Simulation summary

cyclo[CCCH2CH2CHCHCH2CH2] surface species on iridium (100); rev-vdW-DF2 (remark: this method missed its lab check); formation energy referenced to gas-phase CH4 and H2 5.59 eV
NH2NH adsorbed on Mo(321) with an I precoverage of 6.3 nm⁻², 1.11 nm² cell; optB88-vdW//rev-vdW-DF2 (remark: the same calculation in rev-vdW-DF2 missed its lab check on clean surfaces); formation energy referenced to gas-phase NH3 and H2 0.30 eV; change in E_ads with respect to the pristine surface (positive = less strongly bound) 0.66 eV
adsorbed CH2C(O)CHC(C)O on Rh(100); RPBE//rev-vdW-DF2 (remark: the same calculation in rev-vdW-DF2 missed its lab check); formation energy w.r.t. CH4(g) + H2O(g) + H2(g) 7.45 eV
an Al vacancy near the interface of Si3N4 on the polar faces of Al0.25Ga0.75N, 3.9 Å into the Al0.25Ga0.75N from interface 2, the N face, (000-1), of Al0.25Ga0.75N against Si3N4, at a site bonded to 4 N, Fermi level at the VBM of Al0.25Ga0.75N, against fcc Al; HSE (remark: one site in one model; the defect moves or rebonds away from this site; a hybrid's energy for a metal is a doubtful reference; not checked against measurements); formation energy for a defect charge of +3 6.29 eV; formation energy for a defect charge of +2 7.40 eV
interstitial O defect in the near-interface region of an amorphous SiO2/monolayer MoS2 stack, 0.2 Å into the monolayer MoS2 from interface 1, bonded to 1 S at charge 0, bonded to 1 S at charge -2, Fermi level at the VBM of monolayer MoS2, against O2 molecules; HSE06+D3(BJ) (remark: one site in one model; includes a wider rearrangement of the stack; not converged with the cell's size; not checked against measurements); formation energy for a defect charge of -2 3.85 eV
Ti(CH3)Cl* on Si/Ti-terminated Ti5Si3(0001); r2SCAN+rVV10//rev-vdW-DF2 (remark: the same calculation in rev-vdW-DF2 missed its lab check; run without spin, with rev-vdW-DF2's change with spin added; the program warned about an electronic state); E_f (vs. Ti(s), CH4(g), HCl(g), H2(g)) -2.77 eV
interstitial O2 in amorphous Ga-Zn-O (Ga:Zn = 2:1), mean over sites beside voids, Fermi level at the conduction band minimum, against O2 gas; HISS (remark: a learned potential made the glass; not checked against measurements, and a related check on crystals missed; without dispersion); energy of formation for charge state 0 0.66 eV; energy of formation for charge state -1 -0.75 eV; energy of formation for charge state -2 -2.01 eV
interstitial O near the SiO2/Si0.75Ge0.25(001) interface, with Si0.75Ge0.25 strained to match Si, 3.7 Å into the amorphous SiO2 from interface 2, bonded to 1 O + 1 Si at charge 0, bonded to 2 Si at charge -2, Fermi level at the VBM of Si0.75Ge0.25, against O2 molecules; r²SCAN (remark: one site in one model; not checked against measurements); formation energy for a defect charge of 0 1.47 eV